{"compound": "UCo₂Ge₂", "space_group": "I4/mmm, no. 139", "method": "PBEsol+SOC", "net magnetic moment μ [μB/atom]": 0.5}
{"compound": "Fe₅Al₆", "space_group": "Immm, no. 71", "system": "biaxial ε∥ = +1%, (010) plane", "method": "PBEsol", "net magnetic moment μ [μB/atom]": 0.4}
{"compound": "VZr₂S₃Se₃", "space_group": "R3, no. 146", "method": "LDA (VWN)", "net magnetic moment μ [μB/atom]": 0.1}
{"compound": "Ba₃Ta₂CrO₉", "space_group": "P3̄m1, no. 164", "system": "+2% [0001] uniaxial strain", "method": "LDA", "net magnetic moment μ [μB/atom]": 0.1}
{"compound": "Co7Ir", "space_group": "P4/mmm", "method": "MGGAC", "net magnetic moment μ [μB/atom]": 1.8}
{"compound": "Fe₂S₃", "space_group": "C2/m, no. 12", "method": "r2SCAN", "net magnetic moment μ [μB/atom]": 1.0}
{"compound": "Fe5Ni6Si", "space_group": "C2/m", "method": "HSE06", "net magnetic moment μ [μB/atom]": 1.6}
{"compound": "H4MnAs3NS6", "space_group": "R3", "system": "+2.25% biaxial strain in the (0001) plane", "method": "r2SCAN+rVV10", "net magnetic moment μ [μB/atom]": 0.3}